Compound  Symmetry  System  Theory  Remark  Volume per atom [Å³/atom]
Nb2Pd  Fmmm, orthorhombic  -  rVV10  -  17.4
Ru3Al2B2  Cmmm, orthorhombic  -  PBEsol  -  11.0
Ti5Ni6Al  Immm, orthorhombic  -  HSE12  -  13.0
CaCuAsF  P4/nmm, tetragonal  -  r²SCAN+D3(BJ)  -  16.0
NiAgCu6  Pmm2  +2% biaxial strain in the (010) plane  MACE-MPA-0 (machine-learned potential)  -  13.0
Au4AgGa  Cmmm, orthorhombic  -  GAM  -  18.4
HfZrSi4C6  Cm, monoclinic  biaxially strained by -1% in the (001) plane  r²SCAN  -  12.0
KAgCl3  C2/c  -  PET-OMat-S (machine-learned potential)  doubtful: it relaxed to a cell whose proportions differ from the given one's by over 8%  31.1
CdTa2O6  P42/mnm, tetragonal  -  MACE-MPA-0 (machine-learned potential)  -  12.8
Nb2BiS6  C2/m, monoclinic  -  PBEsol  -  22.6
Co3PtNi2  P2/m, monoclinic  -  PBEsol  -  11.4
NbMo2SiC4  P3m1  P3m1 order with 20% unlike pairs  r²SCAN  -  12.5
CsCoS2  Immm, orthorhombic  biaxially strained by -2.25% in the (100) plane  r²SCAN  -  28.3
VMoFe  P4/nmm, tetragonal  -  MACE-MPA-0 (machine-learned potential)  -  13.7
VNi2Si2  I4/mmm  -  TM  -  12.1
SrAg4Sn  F-43m, cubic  -  PET-OMAD-S (machine-learned potential)  -  20.7